At the ωB97M-V/SMD//B3LYP-D4 level, the second transition state in the aqueous cleavage of the Si-Sb bond of SiH2(OH)-SbH2 (a cluster model of antimony-doped silicon) by F⁻ (3 further explicit waters, etchant at 1 mol/L, associative path; at this point: Si-Sb breaks) shows a WBI(Si–Sb_leaving) of 0.34, an IAO-derived charge of the silicon center of 1.29 e and an IAO charge q(Sb) of the leaving atom of -0.48 e.